hexagonal lanthanum sesquioxide, substitutional zinc impurity at the lanthanum site (ZnLa), charge +1, spin 1, about Cs symmetry, nucleus: La with 7 O at 2.35 to 2.81 Å, 2.76 Å from the atom with the most spin, mean of 2 alike by HSE06 hybrid DFT (remark: a lower, rearranged state exists; the isotropic part lacks core polarization) -> principal ¹³⁹La hyperfine value (smallest in size) -6.24 MHz, principal ¹³⁹La hyperfine value (middle in size) -6.57 MHz, principal ¹³⁹La hyperfine value (largest in size) -8.30 MHz
the aqueous oxidation of the In-As bond of In(OH)2(H2O)-AsH2 (a cluster model of InAs) by H2O2 with H3O⁺, 3 further explicit waters, etchant at 1 mol/L, its parts already together, multistep oxidation by ωB97M-V/SMD//B3LYP-D4 (remark: this method missed its lab check; the vibrations don't confirm a saddle; includes the metal's uptake of water; the metal may hold too few waters) -> Gibbs energy of the third transition state relative to the separated reactants (In-As breaks, 25 °C) -310.0 kJ/mol
non-polar orthorhombic (Pbcn) HfO2 with La on 6.25% of the cation sites and compensating vacancies on 1.56% of the O sites, clamped to the polar phase's (111) plane at +2% biaxial strain, in its own lowest orientation, one quasi-random Hf30La2O63 cell by r2SCAN meta-GGA (remark: not checked against measurements) -> energy relative to the polar Pca21 film 21.1 meV per formula unit
zinc-blende ZnS [F-43m, cubic], substitutional phosphorus impurity at the sulfur site (PS), net spin 0 μB at charge +3 and 1 μB at charge +2 by DD-r²SCAN (remark: it has rearranged away from the named sites; one charge is never the lowest (negative U); one vibration describes it poorly; such barriers missed their lab check, and real ones can be far lower) -> classical capture barrier from the configuration-coordinate curves (hole capture at charge +2) 0.61 eV
4-layer stack of MoSi2N4 in AbBcBbA BcCaCcB CaAbAaC BcCaCcB stacking, sites lettered from the bottom, anions in capitals by r²SCAN+rVV10 (remark: not checked against measurements) -> share of the conduction band minimum on layer 1 from the bottom 0.00 %, share of the conduction band minimum on layer 2 from the bottom 0.00 %, share of the conduction band minimum on layer 3 from the bottom 100 %, share of the conduction band minimum on layer 4 from the bottom 0.00 %
O vacancy with 2 N in place of 2 O beside it near the interface of Al2SiO5 on GaN(0001), 0.8 Å into the amorphous Al2SiO5 from interface 1, the Ga face, (0001), of GaN against Al2SiO5 by r2SCAN meta-GGA (remark: one site in one model; involves a charge at which two N have bonded as N2 or its anion; the defect moves or rebonds away from this site; includes a wider rearrangement of the stack; an unsure charge correction; the same calculation in HSE06 missed its lab check) -> transition level above valence band of GaN (+4/+3) 0.34 eV
layered hexagonal (held flat) GaN with Be on 12.5% of the cation sites and Hf on 12.5% of the cation sites, stress-free, one quasi-random Ga36Be6Hf6N48 cell by HSE06 on r²SCAN+rVV10 geometries (remark: not checked against measurements) -> highest filled level relative to the wurtzite phase's (aligned at the anions) 0.76 eV, lowest empty level relative to the wurtzite phase's (aligned at the anions) -0.02 eV
Ru(10-11) with one Ru atom 2.3 Å below the surface replaced by Ta by r²SCAN+rVV10 on rescaled rev-vdW-DF2 geometries (remark: the same calculation in rev-vdW-DF2 missed its lab check on pure metals) -> substitution energy (Ta taken from solid Ta, Ru returned to solid Ru) -1.09 eV, segregation energy (from the like site 4.4 Å deep, negative if this site is favored) -0.30 eV
gaseous HfC14H28O5 in the saturated vapor over solid Hf2(acac)2(OiPr)6, molecular crystal, space group P-1, 1 formula unit per primitive cell, hypothetical packing copied from the Zr analogue by r²SCAN-D4//rev-vdW-DF2 (remark: the same calculation in rev-vdW-DF2 missed its lab check on differences between like compounds; melting and decomposition are ignored; this method overstates metal-organics' vapor pressures, on average over tenfold) -> mole fraction (at the temperature where the vapor pressure is 1 Torr) 9.1e-06
cubic diamond (carbon), beryllium-vacancy complex (BeC–VC), net spin 2 μB at charge -2 and 1 μB at charge -3 by r2SCAN meta-GGA (remark: an unsure charge correction; such values missed their lab check) -> relaxation energy (charge -2, from the geometry of charge -3) 0.12 eV, Huang Rhys factor (charge -2, from the geometry of charge -3) 2.1, effective phonon energy (charge -2, along the -2/-3 configuration coordinate) 57 meV, relaxation energy (charge -3, from the geometry of charge -2) 0.12 eV, Huang Rhys factor (charge -3, from the geometry of charge -2) 2.2, effective phonon energy (charge -3, along the -2/-3 configuration coordinate) 54 meV
amorphous Ga-Zn oxide (Ga:Zn = 5:1), O atom (bonded to 2 Ga and 1 Zn at 1.81 to 1.98 Å), defect-free, quenched sample 5 by HSE06 on r²SCAN geometries (remark: such values missed their lab check; a learned potential made the glass) -> quadrupole coupling C_Q of ¹⁷O 6.26 MHz
a free-standing (010) film of 6 cation layers cut from polar orthorhombic (Pca21) Hf0.5Zr0.5O2, polar axis c, Hf and Zr in alternate planes, 2×1 cell, bare, doped with 1 Sr for Hf and 1 O vacancy per 53 Å² cell, dopants in the middle layers by r²SCAN+rVV10 (remark: not checked against measurements; includes a lasting rearrangement of the host) -> mean effective coordination number of Sr 7.0, mean bond length of Sr 2.470 Å, mean Bader charge of Sr 1.60 e, shortest distance from Sr to O vacancy 1.62 Å, mean change in the bond vectors far from the dopants 0.05 Å